Computed values

Crystal & Symmetry & System & Functional & Result \\
\hline
orthorhombic Cs2ZrO3 & Cmcm & neutral Zr vacancy defect, 36-atom simulation cell & DFT (LDA) & calculated largest energy gap near the Fermi level 3.536 eV; calculated occupied-unoccupied gap 0.000 eV \\
CuAl5 & - & (110) thin film, thickness ≈ 9 Å, indexed as {111} in the underlying cubic cell, Ga substituted for the outermost Al & HSEsol & calculated electronic band gap 0.00 eV \\